| formula | symmetry | method | energy of mixing ΔE_mix (reference states: ReGaSi and MnGaSi, both in space group P4/nmm) [meV per atom] |
|---|---|---|---|
| Ga4ReMn3Si4 | I4mm, tetragonal | SOGGA11 | 10.25 |